compound  case  functional  remark  result
NH2/NH-terminated β-Si3N4(0001) with 6.0 NH2 nm⁻² and 6.0 NH nm⁻²  surface N atom (bonded to 2 H and Si; accepting an H bond from N; level with the surface's top heavy atom; one of 9 alike)  PBEsol ΔSCF on r2SCAN+rVV10 geometries  its lab check passed, but had no case like this  N 1s binding energy (referenced to the vacuum level, calibrated to one measured line) 402.17 eV; N 1s CLS relative to the substrate component 1.61 eV
amorphous SiO2 with 4.1 OH per nm²  N atom (in C8H26N4Zr; bonded to H, 2 C and Zr; donating an H bond to O; one of 2 alike) of reacted Zr(NMe2)4 (turned into C8H26N4Zr (with H2 from the slab, on O)), coverage 0.69 per nm²  HSE06 ΔSCF on r2SCAN+rVV10 geometries  its lab check passed, but had no case like this; one small patch, and a learned potential made the glass; the surface is metastable, as it has a lower form; other products may be lower  N 1s core ionization energy (relative to the vacuum level of the surface with no adsorbate, calibrated using one experimental peak) 405.47 eV